DFT results

Crystal & Space group & System & Theory & Volume per atom [Å3/atom] \\
\hline
ZrTa$_3$Si$_4$Te$_4$ & No. 107 & ε$_{biax}$ = +1.2% in the (001) plane & r²SCAN+D3(BJ)-ATM+SOC & 21.8 \\
BeCu2GeSe2S2 & C2 & - & SOGGA & 18.1 \\
ScPt2Cu & I4/mmm & - & rev-vdW-DF2 & 15.3 \\
LiBiTi$_2$O$_6$ & No. 99 & - & vdW-DF3-opt1 & 12.4 \\
SnSi$_6$C & No. 111 & ε$_{biax}$ = -2.4% in the (001) plane & GFN1-xTB (tight binding) & 19.3 \\
NiInSn & No. 139 & - & HSE12s & 19.2 \\
HfZrS4 & P-3m1 & 1 + 1 superlattice & vdW-DF3-opt2 & 22.1 \\
MgLaAuGa & No. 216 & - & r²SCAN & 22.8 \\